First-principles data

Task: estimate the optB88-vdW//rev-vdW-DF2 result for Ni(CO)$_4$* → Ni(CO)$_3$* + CO* on Al-terminated NiAl(100) (remark: the same calculation in rev-vdW-DF2 missed its lab check; it probably has a faster way to split; no saddle, as the path falls straight to the products).
Answer: barrier along the proposed path, relative to the adsorbed reactant 0.00 eV and maximum energy along the proposed reaction path, relative to the gas-phase reactant -2.21 eV

Task: estimate the optB88-vdW//rev-vdW-DF2 result for the reaction Ru(PhEt)(chd)* → Ru(PhEt)* + chd* on Ru(10-15) precovered with 11.8 H per nm² (1.69 nm² cell, PhEt: ethylbenzene, chd: 1,3-cyclohexadiene) (remark: the same calculation in rev-vdW-DF2 missed its lab check on clean surfaces' barriers; an adsorbate's ring lies on the surface, and has nearly left its metal; the barrier may be far too high, as the top wasn't joined to the reactant; no saddle, as the path falls straight to the products).
Answer: barrier along the proposed path, relative to the adsorbed reactant 0.65 eV